DFT results

At the DFT (PBEsol) level, the band of the O-H stretch of OH bonded to Hf and Si (one mode per cell) at the reacting site before the step Hf-O-H* + Ti(OMe)4 → Hf-O-Ti(OMe)3* + MeOH (earlier: HfCl4 binds at O-H and loses Cl as HCl, then H2O replaces the grafted group's Cl with OH, releasing HCl (three times)) on α-cristobalite SiO<sub>2</sub>(101) slab bearing 4.9 single silanols (≡Si-OH) per square nanometer of surface (1.6 nm² supercell) shows an average length of the bonds undergoing the stretching vibration of 0.982 angstrom.